We ran DFT-PBEsol on a neutral hafnium vacancy (next to 4 Ag, 2 Cu and 8 Hf) in Hf-Ag-Cu compound Hf2AgCu in P4mm (relative to the pure elements, supercell of 32 atoms) and found that its formation enthalpy is 2.92 eV.
When a neutral palladium antisite on the silicon site (site 1 of 3) in strontium platinum palladium silicide (Sr2Pt3PdSi4) in P-4m2 (relative to the pure elements, supercell of 30 atoms) is calculated with SOGGA (remark: doubtful: it includes the strain energy of another functional's geometry), the formation enthalpy is 1.11 eV.
When a neutral hydrogen interstitial in uranium iridium carbide (U2IrC2) in I4/mmm (relative to the pure elements, supercell of 25 atoms) is calculated with optB86b-vdW (remark: doubtful: it includes the strain energy of another functional's geometry), the formation enthalpy is -0.06 eV.
When neutral interstitial yttrium in Y-In-Sn compound Y8InSn5 in I-4 (relative to the pure elements, supercell of 28 atoms) is calculated with PET-OMAD-S (machine-learned potential), the formation enthalpy is 2.15 eV.
When a neutral O vacancy (next to 1 Ge and 2 Si) in SiGeO4 in Cmmm (24-atom cell, from the pure elements) is calculated with DFT (r2SCAN), the formation enthalpy is 5.15 eV.
When a neutral platinum antisite on the rhodium site in cadmium platinum rhodium oxide (CdPtRh2O6) in Cmmm (relative to the pure elements, supercell of 30 atoms) is calculated with DFT (r2SCAN), the formation enthalpy is 0.52 eV.
We ran hybrid DFT (HSE06) on neutral interstitial scandium in Sc4SbTe3 in Cmmm (relative to the pure elements, supercell of 32 atoms) (remark: doubtful: it includes the strain energy of another functional's geometry) and found that its formation enthalpy is 2.94 eV.
We ran DFT-PBEsol on a neutral W vacancy (site 2 of 3) in TaW6Mo in Cmmm (32-atom cell, from the pure elements) and found that its formation enthalpy is 3.65 eV.
We ran MACE-MPA-0 (machine-learned potential) on a neutral aluminum vacancy (site 1 of 2) in V-Mn-Al compound V12MnAl3 in Pmmm (relative to the pure elements, supercell of 32 atoms) and found that its formation enthalpy is 3.21 eV.
When a neutral zinc antisite on the sulfur site in ordered ZnS0.25Se0.5Te0.25 in I-4 (relative to the pure elements, supercell of 32 atoms) is calculated with SCAN+rVV10 (remark: doubtful: it includes the strain energy of another functional's geometry), the formation enthalpy is 4.71 eV.
When neutral interstitial selenium in ordered MoReS3.5Se0.5 in Pm (relative to the pure elements, supercell of 24 atoms) is calculated with SevenNet-0 (machine-learned potential) (remark: doubtful: it includes the strain energy of another functional's geometry), the formation enthalpy is 2.61 eV.
When a neutral antimony antisite on the bismuth site (site 2 of 4) in Bi4Sb2Se3Te6 in P3m1 (relative to the pure elements, supercell of 45 atoms) is calculated with optPBE-vdW (remark: doubtful: it includes the strain energy of another functional's geometry), the formation enthalpy is 0.23 eV.
When a neutral Te vacancy (site 4 of 6) in Cd2ZnTe3 in Pm (24-atom cell, from the pure elements) is calculated with revTPSS (remark: doubtful: it includes the strain energy of another functional's geometry), the formation enthalpy is 2.57 eV.
When a neutral iridium vacancy in La-Ir-Al compound LaIrAl6 in P4/mmm (relative to the pure elements, supercell of 32 atoms) is calculated with vdW-DF-cx (remark: doubtful: it includes the strain energy of another functional's geometry), the formation enthalpy is 3.14 eV.
We ran OFR2 on neutral interstitial palladium in hafnium zirconium palladium silicide (Hf2ZrPd4Si4) in C2/m (relative to the pure elements, supercell of 33 atoms) (remark: doubtful: it includes the strain energy of another functional's geometry) and found that its formation enthalpy is 2.23 eV.
When a neutral strontium vacancy (next to 6 Pd and 2 Si) in strontium palladium silicide (Sr3Pd3Si) in P-1 (relative to the pure elements, supercell of 28 atoms) is calculated with DFT-PBEsol, the formation enthalpy is 2.40 eV.